First-principles data

formula; space group; system; method; remark; substitutional energy [eV]
calcium pyrotantalate; C2/m, monoclinic; niobium-on-tantalum substitution, 1 in 6; LDA; doubtful: it includes the strain energy of another functional's geometry; 0.36
La5Rh2Bi; Fmmm, orthorhombic; antimony-on-bismuth substitution, 1 in 4; LDA; doubtful: it includes the strain energy of another functional's geometry; -0.46
Sr3Ga3Ge2TaO14; P321, trigonal; tin-on-gallium substitution, 1 in 6; PBEsol; -; 2.31
MgC2; P42/mnm; Te substituting for Mg, 1 in 8; SevenNet-l3i5 (machine-learned potential); -; 3.34
ilmenite-type zinc metasilicate; R-3, rhombohedral; sodium-on-zinc substitution, 1 in 8; LDA; doubtful: it includes the strain energy of another functional's geometry; 1.65
Pd5CdP; P4/mmm; S substituting for P, 1 in 4; HSE06; -; 1.17
HfGe2SiO8; Pm, monoclinic; antimony-on-silicon substitution, 1 in 4; PET-OMat-S+D3(BJ) (machine-learned potential); -; 3.52
IGZO; R3m, rhombohedral; selenium-on-gallium substitution, 1 in 4; PET-OMat-S (machine-learned potential); -; 5.24
NbVO5; Pnma, orthorhombic; manganese-on-vanadium substitution, 1 in 4; HSE06; -; 5.39
LiNbO3-type zinc metagermanate; -; tin-on-germanium substitution, 1 in 8; PBEsol; -; 0.19
In3S4; I4_1/amd, tetragonal; gallium-on-indium substitution (6-fold site), 1 in 12; r2SCAN+D3(BJ)-ATM; -; 0.23
MoB; C2/c; Pt substituting for Mo, 1 in 14; PBEsol; -; 1.99